Simulation summary

Formula  System  Functional  Mean electron effective mass [electron masses]
GeI$_{2}$  two-dimensional (2D) nanosheet  MS2  0.25